| compound | symmetry | system | functional | result |
|---|---|---|---|---|
| As1 P2 Te1 Y4 | Cmmm, orthorhombic | - | r²SCAN+SOC | electronic DOS in a window of about ±0.2 eV centered on the Fermi energy 0.215 states/eV per atom |
| Br2 I4 Mo1 Rb2 | I4/mmm, tetragonal | - | BEEF-vdW | electronic DOS in a window of about ±0.2 eV centered on the Fermi energy 0.626 states/eV per atom; degree of spin polarisation around EF 99.45 %; maximum spin magnetic moment on a single atom 1.783 μ_B |
| Ir2CuPt | Fm-3m | - | DFT (r2SCAN) | electronic DOS in a window of about ±0.2 eV centered on the Fermi energy 1.165 states/eV per atom; average electron speed at the Fermi level 2.457 10⁵ m/s |
| Mg3Ga | Pm-3m | - | optB88-vdW | electronic DOS in a window of about ±0.2 eV centered on the Fermi energy 0.389 states/eV per atom; average electron speed at the Fermi level 10.45 10⁵ m/s |
| Ag2 Ni3 Y1 | P6/mmm, hexagonal | - | DFT (PBEsol) | electronic DOS in a window of about ±0.2 eV centered on the Fermi energy 0.742 states/eV per atom; Voigt–Reuss–Hill shear modulus 60.60 GPa; modulus of elasticity (Hill average) 158.7 GPa; elastic stiffness c11 220.1 GPa; elastic stiffness c12 99.62 GPa; elastic stiffness c13 85.67 GPa |
| Fe5 Hf1 | F-43m, cubic | at 7.5 GPa | r²SCAN+rVV10 | electronic DOS in a window of about ±0.2 eV centered on the Fermi energy 0.375 states/eV per atom; degree of spin polarisation around EF -31.21 %; maximum spin magnetic moment on a single atom 3.012 μ_B |
| Cu4 Er1 In1 | F-43m, cubic | on the lattice of ErAuCu4 | DFT (PBEsol) | electronic DOS in a window of about ±0.2 eV centered on the Fermi energy 1.247 states/eV per atom; degree of spin polarisation around EF -78.00 %; maximum spin magnetic moment on a single atom 2.596 μ_B |
| Ag4 Sc1 Y1 | C2/m, monoclinic | +1.5% biaxial strain in the (010) plane, other dimensions held | DFT (PBEsol) | electronic DOS in a window of about ±0.2 eV centered on the Fermi energy 0.419 states/eV per atom; E_strain 5.571 meV/atom; mean biaxial stress (tension positive) 2.973 GPa |
| Al3 Ge2 Pd1 Y3 | P-62m, hexagonal | - | hybrid DFT (HSE06) | electronic DOS in a window of about ±0.2 eV centered on the Fermi energy 0.360 states/eV per atom |
| Co1 Mn2 Zn1 | P4mm, tetragonal | - | hybrid DFT (HSE06) | electronic DOS in a window of about ±0.2 eV centered on the Fermi energy 0.315 states/eV per atom; degree of spin polarisation around EF -25.74 %; maximum spin magnetic moment on a single atom 4.508 μ_B |
| BaCu4As2 | Cmmm | at 5 GPa | r²SCAN+SOC | electronic DOS in a window of about ±0.2 eV centered on the Fermi energy 0.372 states/eV per atom |
| AuGeTe4 | C2/m | -1.2% biaxial strain in the (010) plane | rev-vdW-DF2 | electronic DOS in a window of about ±0.2 eV centered on the Fermi energy 0.580 states/eV per atom; E_strain 2.077 meV/atom; mean biaxial stress (tension positive) -1.020 GPa |